Simulation summary

When Hf2TiSe3S3 (P1) is calculated with r²SCAN+D3(BJ), the average distance from S to its 3 nearest neighbors is 2.500 Å.

When Ga2Se2S (Cm) is calculated with r²SCAN+D3(BJ), the average distance from S to its 3 nearest neighbors is 2.433 Å and the average distance from Se to its 3 nearest neighbors is 2.486 Å.